Calculated properties

At the DD-PBE0 on HSE06 geometries level, Si on Hf's site next to Ta on Hf's site in HfZrO4 in Pc (polar orthorhombic phase, Hf and Zr in alternate (001) planes, charge 0, spin 1/2, about C1 symmetry, nucleus: Zr with 7 O at 2.06 to 2.26 Å, 3.35 Å from the atom with the most spin) (remark: hardly checked against measurements for such a metal; this charge is never the stable one; the isotropic part is numerically unsure by about 3 MHz; the isotropic part lacks core polarization) shows an a_iso(⁹¹Zr) of -7.82 MHz.
At the PBEsol on HSE06 geometries level, Ni on Zr's site in monoclinic ZrO2 in P21/c (charge 0, spin 1, about C1 symmetry, nucleus: Zr with 7 O at 2.05 to 2.28 Å, 3.87 Å from the atom with the most spin) (remark: hardly checked against measurements for such a metal; a lower, rearranged state exists; not a gapped ground state in this method; the isotropic part is numerically unsure by about 3 MHz; the isotropic part lacks core polarization) shows an a_iso(⁹¹Zr) of 3.43 MHz.